Task: estimate the DFT (r2SCAN) result for Sr5O4 (#87).
Answer: formation energy -2.56 eV per atom

Q: What does r2SCAN+rVV10 give for Ta3Ga2N (P4132)?
A: The formation energy is -0.66 eV per atom.

Q: What does DFT-PBEsol give for InAlW2O8 (#47)?
A: The formation energy is -2.05 eV per atom.

Task: estimate the PET-MAD-S 1.6 (machine-learned potential) result for Ti3Ge (Cmcm).
Answer: formation energy -0.46 eV per atom

Q: What does DFT-PBEsol give for Po3Se (#229)?
A: The formation energy is 0.06 eV per atom.

Q: What does SevenNet-l3i5 (machine-learned potential) give for TaGdO4 (#13)?
A: The formation energy is -3.23 eV per atom.

Task: estimate the MS1 result for Au2Cs3Br (#123).
Answer: formation energy -0.81 eV per atom

Task: estimate the hybrid DFT (HSE06) result for Al2GaPSb2 (#8).
Answer: formation energy -0.37 eV per atom

Task: estimate the r2SCAN+D4 result for a nanosheet of LaH2Cl (#166) (1 layer).
Answer: formation energy -1.46 eV per atom

Task: estimate the DFT-PBEsol result for Nb2Co2GaAs (I-42d).
Answer: formation energy -0.52 eV per atom

Task: estimate the DFT (LDA) result for Hf5Si4 (#193).
Answer: formation energy -0.82 eV per atom

Q: What does PBEsol+D3(BJ) give for Al2RbKAs2O (#2) (remark: doubtful: it includes the strain energy of another functional's geometry)?
A: The formation energy is -1.19 eV per atom.

Q: What does SevenNet-0 (machine-learned potential) give for MnCuCs2I3Cl3 (#42)?
A: The formation energy is -1.16 eV per atom.

Q: What does r2SCAN+SOC give for Ga2Ir4ScMg (#123)?
A: The formation energy is -0.68 eV per atom.

Q: What does DFT-PBEsol give for Ir7Ru9 (#156)?
A: The formation energy is -0.01 eV per atom.

Q: What does hybrid DFT (HSE06) give for Cu2STe (#122) (remark: doubtful: it includes the strain energy of another functional's geometry)?
A: The formation energy is -0.07 eV per atom.